Computed values

crystal, theory, remark, ΔE of reaction with adsorbates at infinite separation [eV]
CH2OH(ads) → HCHO(ads) + H(ads) on CoSi2(110) with mixed Co/Si termination, rev-vdW-DF2, not checked against measurements, -0.67
the reaction CpH* → (Cp)* + H* on Si-terminated tetragonal MoSi2(112), optB88-vdW//rev-vdW-DF2, not checked against measurements; the surface itself rearranges, 0.24
HCO(a) → CH(a) + O(a) on the Si-terminated (111) face of NiSi2, optB88-vdW//rev-vdW-DF2, not checked against measurements, -0.03
the reaction CH3CH(CH2)NC(CH2)NC(CH3)CH3* → CH3CH(CH2)NC(CH2)N* + CH3CCH3* on Ni/Si-terminated NiSi(111), r²SCAN+rVV10//rev-vdW-DF2, not checked against measurements; the surface itself rearranges, -0.49
surface reaction CH2CCHC_ads → CHCCHC_ads + H_ads on single-crystal Ru(10-15), r²SCAN+rVV10//rev-vdW-DF2, not checked against measurements, -0.05
the reaction Al(N(CH3)2)(Cp)* → Al(Cp)* + N(CH3)2* on Al/Sc-terminated Al3Sc(111), optB88-vdW//rev-vdW-DF2, this method puts whole depositions too far uphill, 0.33
Al(CH3)3F(a) → Al(CH3)3(a) + F(a) on the Al-terminated (110) face of Al3Ta, RPBE//rev-vdW-DF2, this method puts whole depositions too far uphill, 0.19
cyclo[CH(O)CHCHCHCH]* + * → cyclo[CCHCH(O)CHCH]* + H* over Ir(211), rev-vdW-DF2, not checked against measurements, 0.39